* tetragonal Y2IrPt3Si4 (P-4m2): r²SCAN E_form -1.17 eV per atom